Simulation summary

β-Si3N4 [P63/m], Al on Si's site next to a vacancy of N, on the N site with 3 Si neighbours at a mean 1.73 Å, net spin 1 μB at charge +1 and 0 μB at charge 0 | HSE06 + one-dimensional multiphonon theory (remark: one charge is never the lowest (negative U); such values missed their lab check badly, and real capture can be far faster) | hole capture cross section by direct multiphonon emission at 300 K for the defect in charge state 0: 4.6e-18 cm² | hole capture cross section by direct multiphonon emission at 150 K for the defect in charge state 0: 9e-19 cm² | hole capture cross section by direct multiphonon emission at 450 K for the defect in charge state 0: 1.1e-17 cm² | direct multiphonon hole capture coefficient at 300 K for the defect in charge state 0: 5.3e-11 cm³/s | thermal activation energy of σ<sub>p</sub> near 300 K, hole capture by the defect in charge state 0: 0.06 eV
gallium nitride, H-F pair (H<sub>i</sub>–F<sub>N</sub>), total magnetization (μB): 0 for q = +3, 1 for q = +2 | HSE06 + one-dimensional multiphonon theory (remark: one charge is never the lowest (negative U); the pair isn't bound at some charges; one vibration describes it poorly; the repulsion is overstated; such values missed their lab check badly, and real capture can be far faster) | hole capture cross section by direct multiphonon emission at 300 K for the defect in charge state +2: 1.1e-24 cm² | hole capture cross section by direct multiphonon emission at 450 K for the defect in charge state +2: 4.6e-23 cm² | direct multiphonon hole capture coefficient at 300 K for the defect in charge state +2: 1.1e-17 cm³/s
zinc-blende GaAs [F-43m], Ir on Ga's site, net spin 2 μB at charge 0 and 3 μB at charge -1 | HSE06 + one-dimensional multiphonon theory (remark: the spin is unsure; other routes probably dominate; such values missed their lab check badly, and real capture can be far faster) | σ<sub>n</sub>(T = 300 K) for direct multiphonon capture of an electron at a defect of charge 0: 5.9e-19 cm² | σ<sub>n</sub>(T = 150 K) for direct multiphonon capture of an electron at a defect of charge 0: 1.3e-20 cm² | σ<sub>n</sub>(T = 450 K) for direct multiphonon capture of an electron at a defect of charge 0: 4e-18 cm² | direct multiphonon rate coefficient for electron capture at T = 300 K into the defect with initial charge q = 0: 2.8e-11 cm³/s | E<sub>a</sub> of the electron capture cross section around 300 K, defect initially in charge state 0: 0.14 eV
HZO [Pc], Ge atom occupying a Hf lattice site (Ge<sub>Hf</sub>), total magnetization (μB): 1 for q = +1, 0 for q = 0 | r2SCAN + one-dimensional multiphonon theory with HSE06 coupling (remark: the host also self-traps holes; from an extrapolated curve; such values missed their lab check badly, and real capture can be far faster) | hole capture cross section by direct multiphonon emission at 300 K for the defect in charge state 0: 2.8e-18 cm²
zinc oxide, Ru atom occupying a Zn lattice site (Ru<sub>Zn</sub>), total magnetic moment 0 μB for q = +2 and 1 μB for q = +1, metastable configuration at q = +1 | DD-r2SCAN + one-dimensional multiphonon theory with HSE06 coupling (remark: a lower electronic state was found; the carrier changes its orbital on the way; such values missed their lab check badly, and real capture can be far faster) | hole capture cross section by direct multiphonon emission at 300 K for the defect in charge state +1: 6.9e-20 cm²
4H-silicon carbide [P6<sub>3</sub>mc], Si-Mg pair (Si<sub>C</sub>–Mg<sub>Si</sub>), C(k) and Si(k) sites, spin moment 2 μB in the +2 charge state and 1 μB in the +1 charge state, with the +1 state in a metastable geometry | HISS + one-dimensional multiphonon theory with HSE06 coupling (remark: one charge is never the lowest (negative U); it has rearranged away from the named sites; from an extrapolated curve; other routes probably dominate; such values missed their lab check badly, and real capture can be far faster) | σ<sub>n</sub>(T = 300 K) for direct multiphonon capture of an electron at a defect of charge +2: 8.5e-20 cm²
monoclinic ZrO2 [P21/c], N on O's site, on the O site with 3 Zr neighbours at a mean 2.09 Å, net spin 1 μB at charge +4 and 0 μB at charge +3, in a metastable form at charge +4 | r2SCAN + one-dimensional multiphonon theory with HSE06 coupling (remark: it has rearranged away from the named sites; one charge is never the lowest (negative U); the spin is unsure; other routes probably dominate; such values missed their lab check badly, and real capture can be far faster) | σ<sub>n</sub>(T = 300 K) for direct multiphonon capture of an electron at a defect of charge +4: 4.7e-24 cm²
silicon, Ni-Al pair (Ni<sub>i</sub>–Al<sub>Si</sub>), total magnetization (μB): 1 for q = 0, 0 for q = -1 | HSE06 + one-dimensional multiphonon theory (remark: other routes probably dominate; depends on where the coupling is taken; such values missed their lab check badly, and real capture can be far faster) | σ<sub>n</sub>(T = 300 K) for direct multiphonon capture of an electron at a defect of charge 0: 5.5e-21 cm² | σ<sub>n</sub>(T = 150 K) for direct multiphonon capture of an electron at a defect of charge 0: 2.1e-23 cm² | σ<sub>n</sub>(T = 450 K) for direct multiphonon capture of an electron at a defect of charge 0: 1.1e-19 cm² | direct multiphonon rate coefficient for electron capture at T = 300 K into the defect with initial charge q = 0: 1.1e-13 cm³/s | E<sub>a</sub> of the electron capture cross section around 300 K, defect initially in charge state 0: 0.20 eV
monoclinic gallium oxide, Mo atom occupying a Ga lattice site (Mo<sub>Ga</sub>), 6-fold O-coordinated Ga site, mean distance 2.00 Å, total magnetic moment 0 μB for q = +3 and 1 μB for q = +2, metastable configuration for q = +3 | r2SCAN + one-dimensional multiphonon theory with HSE06 coupling (remark: other routes probably dominate; depends on where the coupling is taken; such values missed their lab check badly, and real capture can be far faster) | σ<sub>n</sub>(T = 300 K) for direct multiphonon capture of an electron at a defect of charge +3: 2.3e-20 cm²
InGaZnO4 [P2/m], Ga on Zn's site next to Zn on Ga's site, with its cations ordered, net spin 1 μB at charge +1 and 0 μB at charge 0, in a metastable form at charge 0 | DD-r2SCAN + one-dimensional multiphonon theory with HSE06 coupling (remark: the carrier changes its orbital on the way; from an extrapolated curve; such values missed their lab check badly, and real capture can be far faster) | hole capture cross section by direct multiphonon emission at 300 K for the defect in charge state 0: 5.6e-15 cm²
α-alumina [R-3c], H-F pair (H<sub>i</sub>–F<sub>O</sub>), total magnetic moment 1 μB for q = +3 and 0 μB for q = +2, metastable configuration at q = +3 | HSE06 + one-dimensional multiphonon theory (remark: the pair isn't bound at some charges; the repulsion is overstated; such values missed their lab check badly, and real capture can be far faster) | hole capture cross section by direct multiphonon emission at 300 K for the defect in charge state +2: 3.3e-24 cm² | hole capture cross section by direct multiphonon emission at 450 K for the defect in charge state +2: 1.8e-22 cm² | direct multiphonon hole capture coefficient at 300 K for the defect in charge state +2: 2.6e-17 cm³/s | thermal activation energy of σ<sub>p</sub> near 300 K, hole capture by the defect in charge state +2: 0.27 eV
monoclinic hafnium oxide [P2<sub>1</sub>/c], vacancy-Ca pair (V<sub>O</sub>–Ca<sub>Hf</sub>), 3-fold Hf-coordinated O site, mean distance 2.08 Å, total magnetic moment 1 μB for q = -1 and 0 μB for q = -2, metastable configuration for q = -2 | HSE06 + one-dimensional multiphonon theory (remark: such values missed their lab check badly, and real capture can be far faster) | σ<sub>n</sub>(T = 300 K) for direct multiphonon capture of an electron at a defect of charge -1: 7.5e-18 cm² | σ<sub>n</sub>(T = 150 K) for direct multiphonon capture of an electron at a defect of charge -1: 2.2e-18 cm² | σ<sub>n</sub>(T = 450 K) for direct multiphonon capture of an electron at a defect of charge -1: 1.2e-17 cm² | direct multiphonon rate coefficient for electron capture at T = 300 K into the defect with initial charge q = -1: 7.1e-11 cm³/s | E<sub>a</sub> of the electron capture cross section around 300 K, defect initially in charge state -1: 0.04 eV
wurtzite AlN [P63mc], Ca on Al's site next to a vacancy of N, net spin 1 μB at charge +1 and 0 μB at charge 0 | r2SCAN + one-dimensional multiphonon theory with HSE06 coupling (remark: other routes probably dominate; such values missed their lab check badly, and real capture can be far faster) | σ<sub>n</sub>(T = 300 K) for direct multiphonon capture of an electron at a defect of charge +1: 1.5e-24 cm²
indium phosphide, Bi atom occupying an In lattice site (Bi<sub>In</sub>), total magnetization (μB): 0 for q = +2, 1 for q = +1 | HISS + one-dimensional multiphonon theory with HSE06 coupling (remark: other routes probably dominate; such values missed their lab check badly, and real capture can be far faster) | hole capture cross section by direct multiphonon emission at 300 K for the defect in charge state +1: 7.6e-20 cm²
rutile SnO2 [P42/mnm], Ca on Sn's site, net spin 1 μB at charge -1 and 0 μB at charge -2 | DD-r2SCAN + one-dimensional multiphonon theory with HSE06 coupling (remark: the carrier changes its orbital on the way; from an extrapolated curve; near or past the s-wave limit, so it only shows fast capture; such values missed their lab check badly, and real capture can be far faster) | hole capture cross section by direct multiphonon emission at 300 K for the defect in charge state -2: 3.1e-13 cm²
rutile titanium dioxide, H at an interstitial site (H<sub>i</sub>), total magnetization (μB): 0 for q = +1, 1 for q = 0 | HSE06 + one-dimensional multiphonon theory (remark: depends on the cell's size; from an extrapolated curve; other routes probably dominate; such values missed their lab check badly, and real capture can be far faster) | σ<sub>n</sub>(T = 300 K) for direct multiphonon capture of an electron at a defect of charge +1: 4.2e-17 cm² | σ<sub>n</sub>(T = 150 K) for direct multiphonon capture of an electron at a defect of charge +1: 9e-18 cm² | σ<sub>n</sub>(T = 450 K) for direct multiphonon capture of an electron at a defect of charge +1: 8.7e-17 cm² | direct multiphonon rate coefficient for electron capture at T = 300 K into the defect with initial charge q = +1: 5.2e-10 cm³/s | E<sub>a</sub> of the electron capture cross section around 300 K, defect initially in charge state +1: 0.05 eV
c-indium oxide, vacancy-Mg pair (V<sub>In</sub>–Mg<sub>In</sub>), on In bonded to 6 O at 2.18 Å on average and In bonded to 6 O at 2.19 Å on average, magnetization 3 μB per cell at charge +1 and 2 μB per cell at charge 0 | DD-r2SCAN + one-dimensional multiphonon theory with HSE06 coupling (remark: the same atoms are lower as another defect; the carrier changes its orbital on the way; the host also self-traps holes; from an extrapolated curve; such values missed their lab check badly, and real capture can be far faster) | hole capture cross section by direct multiphonon emission at 300 K for the defect in charge state 0: 3.1e-15 cm²
tetragonal strontium titanate, Hg atom occupying a Ti lattice site (Hg<sub>Ti</sub>), total magnetic moment 1 μB for q = +1 and 0 μB for q = 0, metastable configuration at q = +1 | r2SCAN + one-dimensional multiphonon theory with HSE06 coupling (remark: one charge is never the lowest (negative U); depends on the cell's size; may include a distortion of the host itself; such values missed their lab check badly, and real capture can be far faster) | hole capture cross section by direct multiphonon emission at 300 K for the defect in charge state 0: 4.7e-15 cm²
alpha-quartz silica [P3<sub>2</sub>21], P-P pair (P<sub>Si</sub>–P<sub>Si</sub>), total magnetization (μB): 0 for q = +2, 1 for q = +1 | HISS + one-dimensional multiphonon theory with HSE06 coupling (remark: one charge is never the lowest (negative U); the pair isn't bound at some charges; one vibration describes it poorly; from an extrapolated curve; near or past the s-wave limit, so it only shows fast capture; such values missed their lab check badly, and real capture can be far faster) | σ<sub>n</sub>(T = 300 K) for direct multiphonon capture of an electron at a defect of charge +2: 1.3e-12 cm²
zinc-blende GaP [F-43m], Ir on Ga's site, net spin 3 μB at charge -1 and 2 μB at charge -2 | HSE06 + one-dimensional multiphonon theory (remark: the spin is unsure; from an extrapolated curve; such values missed their lab check badly, and real capture can be far faster) | σ<sub>n</sub>(T = 300 K) for direct multiphonon capture of an electron at a defect of charge -1: 4.1e-17 cm² | σ<sub>n</sub>(T = 150 K) for direct multiphonon capture of an electron at a defect of charge -1: 4.8e-18 cm² | σ<sub>n</sub>(T = 450 K) for direct multiphonon capture of an electron at a defect of charge -1: 1e-16 cm² | direct multiphonon rate coefficient for electron capture at T = 300 K into the defect with initial charge q = -1: 7.7e-10 cm³/s | E<sub>a</sub> of the electron capture cross section around 300 K, defect initially in charge state -1: 0.07 eV